DFT (r2SCAN) gives W3VN4 (Pm, No. 6) a ρ of 11.89 g/cm3, a mean nearest-neighbour (NN) spacing of 1.952 Å, an a of 5.386 Å, a lattice parameter b of 3.022 Å, a lattice constant c of 5.666 Å and a conventional unit-cell parameter β of 94.46 deg.

TM gives MoNiAl2 (P4/mmm, No. 123) a V/N of 13.4 Å³ per atom.

DFT (r2SCAN) gives Al4NiZn3 (P4/mmm) a density of states within about 0.2 eV of the Fermi energy of 0.359 states/eV per atom.

DFT-PBEsol predicts that ScCuAl2 (P4/mmm, No. 123) has a V/N of 15.9 Å³ per atom.

PET-MAD-S 1.6 (machine-learned potential) gives TaVMoRu (P4mm, No. 99) a G_VRH of 97.02 GPa, an E_VRH of 250.1 GPa, a c11 of 374.4 GPa, a c12 of 111.9 GPa, a c13 of 110.4 GPa and a c33 of 364.2 GPa.

MS-PBEl gives Ba2LaPt3Sn3 (R32, No. 155) (remark: doubtful: the cell and its end members may not have kept one structure) an energy of mixing ΔE_mix (reference states: BaPtSn and LaPtSn, both in space group P-6m2) of 45.96 meV/atom.

hybrid DFT (HSE06) predicts that W4GaGeC2 (P-6m2, No. 187) has a density of states within about 0.2 eV of the Fermi energy of 0.371 states/eV per atom.

hybrid DFT (HSE06) predicts that TiAl5 (C2/m, No. 12) has a V/N of 16.2 Å³ per atom.

AM05 predicts that FeRh2In (P4/mmm, No. 123) (under uniaxial strain of -3% in the [100] direction) has a density of states within about 0.2 eV of the Fermi energy of 0.885 states/eV per atom, an average vF of 2.326 10⁵ m/s, a spin polarization near the Fermi level of -66.00 % and a highest spin magnetic moment among all atomic sites of 3.174 μB.

PET-OMat-S (machine-learned potential) gives ScPt2In (P63/mmc, No. 194) a V/N of 19.2 Å³ per atom.

DFT (LDA) predicts that chalcopyrite ZnSiN2 (remark: doubtful: it includes the strain energy of another functional's geometry) has an E_f of -1.08 eV/atom.

MACE-MPA-0 (machine-learned potential) predicts that MgTlO6I (P312, No. 149) (at a pressure of 4 GPa) (remark: without LO-TO splitting) has a highest-frequency Γ mode without LO–TO splitting of 656 cm⁻¹.